First-principles data

Within HSE06 ΔSCF on r2SCAN+rVV10 geometries, a surface O atom (bonded to 2 Hf, and to In of the adsorbate; 0.7 Å below the adsorbate-free surface's top heavy atom) beside the adsorbed product of the step O-H* + InMe3 → O-InMe2* + CH4 on hydroxyl-covered monoclinic HfO2(-111) with OH densities of 2.3 nm⁻² (terminal) and 2.3 nm⁻² (bridging) (at a coverage of 0.76/nm²) (remark: its lab check passed, but had no case like this; the product may have lower forms) is found to have an O 1s core-level binding energy (CLBE, from the surface's pre-adsorption vacuum level, aligned to one measured peak) of 534.84 eV and a ΔBE(O 1s) vs. the substrate peak of -0.36 eV.
Within r2SCAN+rVV10, the band of the Hf-N stretch of N bonded to two C and Hf (mixed with the rock of CH3 bonded to C; the higher in wavenumber of 2 such; one mode per cell) at the reacting site before the step O-H* + (O)2Hf(NEtMe)2* → (O)3Hf(NEtMe)* + HNEtMe (earlier: Hf(NEtMe)4 binds at O-H and loses NEtMe as HNEtMe, then the grafted group loses NEtMe as HNEtMe to another O-H) on OH-terminated amorphous SiO2 (4.1 OH nm⁻²) (cell area 1.5 nm²) (remark: one small patch, and a learned potential made the glass) is found to have a d_avg of the bonds involved in the stretching mode of 1.985 Å, an interatomic force constant along the bond axis, from the Cartesian Hessian of 21.7 eV/Å² and a contrib. of named motion to band of 33 %.